compound; space group; functional; remark; result; experiment
Ba2HfTiO6 (001); P4mm, #99; DFT (r2SCAN); may be polar; surface energy 1.30 J/m²; -
NaClO4; Pnma, #62; DFT (r2SCAN); -; formation energy -0.62 eV per atom; NaClO4 (Cmcm): formation enthalpy = -378 kJ/mol, or -0.653 eV/atom
Sc3GeN2; P63/mmc, #194; phonons alone in r²SCAN, at 300 K; -; "mean free path of electrons at 300 K in r2SCAN, with any correction for spin-orbit coupling 9.4 nm; phonon-limited resistivity at 300 K in r2SCAN, with any correction for spin-orbit coupling 33.10 μΩ cm"; -
lacunar spinel GaTa4Se8; -; DFT (r2SCAN); -; "ratio of the second-greatest to the greatest of the three principal plasma energies 1; share of sunlight that a flat surface absorbs 67 %; transmittance of daylight through a film 10 nm thick 44 %; plasmonic quality −ε1/ε2 at 633 nm 0.00; reflectance at 633 nm 36 %; contrast of the reflectance between polarisations at 633 nm 0 points"; -